Simulation summary

initially bare tetragonal SrTiO3(001), SrO-ended, after replacing 5.0 O per nm² by S, 1.21 nm² cell by r2SCAN+rVV10 -> n_bb,broken per simulation cell 0